Simulation summary

## clean (10-10) surface of wurtzite ZnO, Mo atom (in ClMoO2; bonded to 2 O and Cl, and to 2 O of the surface) of reacted MoO2Cl2 (split into ClMoO2 (on O and Zn) and Cl (on Zn)), adsorbed at a surface density of 0.75 × 10¹⁴ per cm²
r2SCAN ΔSCF on r2SCAN+rVV10 geometries results
remark: not checked against measurements; other products may be lower; less sure for a transition metal in a compound
ΔEB(Mo 3d5/2), initial-state part (vs. Mo bound to 2 O and 2 Cl in gas-phase MoO2Cl2): -0.57 eV